{"compound": "ordered PbS₀.₂₅Se₀.₇₅", "space_group": "C2/m, No. 12", "method": "r2SCAN-L", "remark": "doubtful", "harmonic mean of the directional hole effective masses [m0]": 0.159}
{"compound": "Ni4Si", "space_group": "I4/m", "system": "(110) surface, 3.8 Å film", "method": "r2SCAN meta-GGA", "work function Φ [eV]": 4.71}
{"compound": "sodium niobium selenide Na₃NbSe₄", "space_group": "I4̄3m, No. 217", "method": "PET-OMAD-S (machine-learned potential)", "atomic volume [Å^3/atom]": 25.0}
{"compound": "MnPdPt₃Zn₃ intermetallic", "space_group": "Pmmm, No. 47", "method": "r2SCAN+rVV10", "atomic volume [Å^3/atom]": 14.1}